DFT results

[DFT (r2SCAN)] Si-site Ni at the coherently matched interface of TiSi₂(001) (C54 structure) with SiO₂(0001) (α-quartz, O termination), 1 solute atom/0.59 nm², supercell matching 1:1 surface cells, rotation θ = 0.1°, ε(SiO₂) = -2.9%, -3.4%, with a < b < c (remark: not checked against measurements; an idealized interface, with no sites tried inside the SiO2): minimum segregation energy over all sites, relative to a substitutional site in bulk TiSi₂ (negative if bound) = -1.58 eV